DFT results

| compound | space group | theory | result |
|---|---|---|---|
| AuPtSe2Y4 | P2/m | r²SCAN+rVV10 | reflectance (450 nm) 24 %; reflectance (550 nm) 30 %; reflectance (633 nm) 34 %; reflectance (650 nm) 36 % |
| IMoSe4 | P-1 | r²SCAN+rVV10 | field gradient Vzz (Mo) 2.34 ×10²¹ V/m²; field gradient's asymmetry (Mo) 0.95; quadrupole coupling size (Mo) 1.25 MHz; highest NQR line (Mo) 0.333 MHz; field gradient Vzz (I) 41.5 ×10²¹ V/m²; field gradient's asymmetry (I) 0.42 |
| BiInSn2 | P4/mmm | r²SCAN+rVV10 | wavelength (dip in reflectance) 560 nm; reflectance (dip in reflectance) 77 % |
| AuBi2Pd2 | Immm | DFT-r2SCAN | reflectance (450 nm) 58 %; reflectance (550 nm) 61 %; reflectance (633 nm) 63 %; reflectance (650 nm) 64 % |
| N2Ti3 | R-3c | DFT-r2SCAN | shear modulus 143 GPa; Young's modulus 359 GPa; Poisson ratio 0.25; density 5.12 g/cm³; hydrostatic bulk modulus 241 GPa; universal anisotropy index 0.02 |
| Cd2Rb2S4Sr | C2/m | r²SCAN+rVV10 shifted to the HSE06 gap | refractive index at long wavelengths 2.07; electronic permittivity 4.30; refractive index at 589 nm 2.17; birefringence at long wavelengths 0.054; birefringence at 589 nm 0.059; onset of direct absorption at 1 per μm 2.89 eV |
| F4MnN2 | C2/m | r²SCAN+U+rVV10 | elastic constant (C11) 26.7 GPa; elastic constant (C12) 3.7 GPa; elastic constant (C13) 6.5 GPa; elastic constant (C22) 151 GPa; elastic constant (C23) 5.9 GPa; elastic constant (C33) 14.0 GPa |
| Cu2NiSe4Sn | C2 | DFT-r2SCAN | field gradient Vzz (Cu) -1.40 ×10²¹ V/m²; field gradient's asymmetry (Cu) 0.42; quadrupole coupling size (Cu) 7.45 MHz; highest NQR line (Cu) 3.84 MHz; field gradient Vzz (Ni) 5.85 ×10²¹ V/m²; field gradient's asymmetry (Ni) 0.43 |
| Ag2F6MgSr | P2_1/c | DFT-r2SCAN | mean electron mass 0.52 m_e |
| CsI6Li2Sc | R-3 | r²SCAN+rVV10 | field gradient Vzz (Cs) -5.66 ×10²¹ V/m²; field gradient's asymmetry (Cs) 0.00; quadrupole coupling size (Cs) 0.470 MHz; highest NQR line (Cs) 0.101 MHz; field gradient Vzz (Li) 0.00 ×10²¹ V/m²; field gradient Vzz (Sc) -0.122 ×10²¹ V/m² |
| Pt12In3Bi | P4/mmm | DFT-r2SCAN | permittivity at 633 nm (ε1) -3.5; permittivity at 633 nm (ε2) 36 |
| CuPt2W | P4/mmm | DFT-r2SCAN | elastic constant (C11) 441 GPa; elastic constant (C12) 114 GPa; elastic constant (C13) 204 GPa; elastic constant (C33) 319 GPa; elastic constant (C44) 137 GPa; elastic constant (C66) 90.8 GPa |